{"compound": "an O vacancy near the interface of monoclinic HfO2(001) on amorphous SiO2", "system": "0.6 Å into the amorphous SiO2 from interface 1, at a site bonded to 1 Hf + 1 Si", "method": "HSE", "remark": "one site in one model; a metastable level; this method missed its lab check", "CTL (+2/+1) relative to the m-HfO₂ VBM [eV]": 4.87, "ε(+2/+1) below the conduction band minimum of monoclinic HfO₂ [eV]": 0.81, "Et − Ev (+2/+1), a-SiO₂ [eV]": 5.41, "depth of the (+2/+1) defect level below the conduction band edge of amorphous SiO₂ [eV]": 2.06, "CTL (+1/0) relative to the m-HfO₂ VBM [eV]": 3.39, "ε(+1/0) below the conduction band minimum of monoclinic HfO₂ [eV]": 2.30}